Simulation summary

| crystal | system | method | remark | mean Si 2p BE shift vs. defect-free bulk in the initial-state approximation (3 atoms 3.0 Å from the defect centre, lower-valued of 2 groups at this distance) [eV] | silicon 2p initial-state chemical shift in binding energy, referenced to the perfect lattice and averaged over the 3 atoms in the higher-valued of 2 distinct sets lying 3.0 Å from the centre of the defect [eV] | Si 2p core-electron binding energy shift ΔCEBE referenced to defect-free bulk (initial-state model, mean of 2 atoms at a distance of 4.0 Å from the defect centre) [eV] | mean Si 2p BE shift vs. defect-free bulk in the initial-state approximation (3 atoms 4.9 Å from the defect centre, lower-valued of 2 groups at this distance) [eV] | silicon 2p initial-state chemical shift in binding energy, referenced to the perfect lattice and averaged over the 3 atoms in the higher-valued of 2 distinct sets lying 4.9 Å from the centre of the defect [eV] |
|---|---|---|---|---|---|---|---|---|
| c-Si | As(Si)-Al(Si) complex, net charge 0 e | r2SCAN meta-GGA | such values missed their lab check; one k-point can split like atoms by about 0.3 eV; the frozen core may make Si's shifts 10 to 20% too large | -0.54 | 0.50 | 0.08 | -0.09 | 0.08 |